Computed values

Calculations on a (001)-oriented F6 Ga1 Y1 surface (Fm-3m, cubic) (8.1 Å thick film) with DFT (r2SCAN) yield an IP of 9.40 eV.

Calculations on a (10-10)-oriented 2H-CuAlO2 surface (9.9 Å thick film) with r2SCAN+D3(BJ) yield an IP of 4.82 eV.

With DFT-LDA, we obtain for a (11-20)-oriented Cd1 S2 Te3 Zn4 surface (R3m, rhombohedral) (6.2 Å thick film) an IP of 5.72 eV.

With HISS, we obtain for an atomically thin sheet of Br4 Mg1 Pb1 (P2/m, monoclinic) (1L) an IP of 7.56 eV.